Simulation summary

Q: What does r²SCAN+rVV10 give for the (0001) face of In3Te4 [R-3m]?
A: The γ_surf is 0.15 J m⁻².

Task: estimate the HSE06 result for Li3LaSb2 [P-3m1].
Answer: calculated Eg (direct) 1.15 eV and calculated fundamental gap including spin–orbit effects 0.26 eV